DFT results

- InGaZnO4 (amorphous, quench rate = 270 K/ps), In atom (bonded to 4 O; to 5 O without the defect; 1.77 Å from the defect) at an O vacancy holding one H (charge -1; as H on metal; the missing O was bonded to 1 In and 3 Zn; nearest metals In at 1.6 Å, In at 1.8 Å, Zn at 2.0 Å, Zn at 3.6 Å and In at 3.9 Å): r2SCAN (remark: such values missed their lab check, which had only other elements; a learned potential made the glass; metals trap two of the electrons, and in HSE06 such forms are almost never as stable as charge +1; includes a lasting rearrangement of the glass) QCC C_Q for In-115 -216 MHz, quadrupole asymmetry parameter η 0.88